At the PET-OMat-S (machine-learned potential) level, Zr₄TiC₅(001) surface [I4/mmm] (t_film = 11.5 Å) shows a specific surface energy of 1.5 J/m2.
According to SevenNet-l3i5 (machine-learned potential), BaPtBi₃(010) surface [Pmn2₁] (t_film = 19.6 Å) has a specific surface energy of 0.2 J/m2.
At the hybrid DFT (HSE06) level, double perovskite Ca₂AlNbO₆(010) surface (t_film = 10.8 Å) shows a specific surface energy of 1.4 J/m2.
According to PET-OMat-S (machine-learned potential), V₂Al₃(001) surface [P4₁32] (t_film = 10.0 Å) has a specific surface energy of 1.7 J/m2.